gas-phase dissociative ionization e⁻ + SiH3(iPr-amd) → SiH3 + iPr-amd⁺ (rearranged) + 2 e⁻, iPr-amd: N,N'-diisopropylacetamidinato by ωB97M-V//ωB97X-D3(BJ) (remark: not checked against measurements) => thermodynamic threshold (T = 0 K) 9.44 eV
the gas-phase dissociative electron attachment e⁻ + CH3CF=CH2 → CH3CFCH + H⁻, parent molecule: 2-fluoropropene by B2GP-PLYP-D3(BJ)//ωB97X-D3(BJ) (remark: not checked against measurements) => thermodynamic threshold (T = 0 K) 4.34 eV
gas-phase dissociative electron attachment e⁻ + WCp2 → WCp⁻ + Cp by ωB97M-V//ωB97X-D3(BJ) (remark: not checked against measurements; a ground state's spin is unsure) => thermodynamic threshold (T = 0 K) 5.25 eV
the gas-phase dissociative electron attachment e⁻ + CClI → CI + Cl⁻ by B2GP-PLYP-D3(BJ)//ωB97X-D3(BJ) (remark: not checked against measurements) => thermodynamic threshold (T = 0 K) -0.19 eV
gas-phase dissociative electron attachment e⁻ + ZnEtPh → ZnPh + C2H5⁻ by r2SCAN-D4//ωB97X-D3(BJ) (remark: not checked against measurements) => thermodynamic threshold (T = 0 K) 3.07 eV
gas-phase dissociative ionization e⁻ + CoCp(OH2) → Co(OH2)⁺ + Cp + 2 e⁻ by PBE0-D3(BJ)//ωB97X-D3(BJ) (remark: not checked against measurements) => thermodynamic threshold (T = 0 K) 9.52 eV
VF₃⁻ formation by electron attachment to gas-phase VF₄ with loss of a neutral fluorine atom by B2GP-PLYP-D3(BJ)//ωB97X-D3(BJ) (remark: not checked against measurements; a structure keeps a stray imaginary mode) => thermodynamic threshold (T = 0 K) 2.87 eV
the gas-phase dissociative ionization e⁻ + WF5(NEt2) → WF4(NEt2) + F⁺ + 2 e⁻ by ωB97M-V//ωB97X-D3(BJ) (remark: not checked against measurements) => thermodynamic threshold (T = 0 K) 21.78 eV
Mo(NH₂)⁻ formation by electron attachment to gas-phase MoCl(NH₂) with loss of a neutral chlorine atom by B2GP-PLYP-D3(BJ)//ωB97X-D3(BJ) (remark: not checked against measurements) => thermodynamic threshold (T = 0 K) 3.98 eV
gas-phase ion-pair formation e⁻ + AlCl3(NCMe) → AlCl3⁻ + MeCN⁺ + e⁻, NCMe: acetonitrile by PBE0-D3(BJ)//ωB97X-D3(BJ) (remark: not checked against measurements) => thermodynamic threshold (T = 0 K) 11.59 eV
dissociative electron ionisation of an isolated Si₂H₄ molecule giving neutral Si₂H₃, H⁺ and 2 outgoing electrons, parent molecule: disilene by CCSD(T)//ωB97X-D3(BJ) (remark: not checked against measurements) => thermodynamic threshold (T = 0 K) 17.04 eV
gas-phase dissociative electron attachment e⁻ + GaCl(OiPr) → Ga(OiPr) + Cl⁻ by CCSD(T)//ωB97X-D3(BJ) (remark: not checked against measurements) => thermodynamic threshold (T = 0 K) -1.43 eV
gas-phase ion-pair formation e⁻ + MoCl3(NEtMe) → MoCl3⁻ + NEtMe⁺ (rearranged) + e⁻ by r2SCAN-D4//ωB97X-D3(BJ) (remark: not checked against measurements) => thermodynamic threshold (T = 0 K) 5.94 eV
gas-phase dissociative electron attachment e⁻ + MoOCl(NMe2) → MoOCl + NMe2⁻ by r2SCAN-D4//ωB97X-D3(BJ) (remark: not checked against measurements; a ground state's spin is unsure) => thermodynamic threshold (T = 0 K) 2.85 eV
the gas-phase dissociative ionization e⁻ + InCl3(NMe3) → InCl2(NMe3)⁺ + Cl + 2 e⁻ by PBE0-D3(BJ)//ωB97X-D3(BJ) (remark: not checked against measurements) => thermodynamic threshold (T = 0 K) 10.72 eV
ionizing electron–SiH(OH)₃ collision in the gas phase that yields the SiH(OH)₂ cation, a neutral OH fragment and 2 free electrons by B2GP-PLYP-D3(BJ)//ωB97X-D3(BJ) (remark: not checked against measurements) => thermodynamic threshold (T = 0 K) 12.53 eV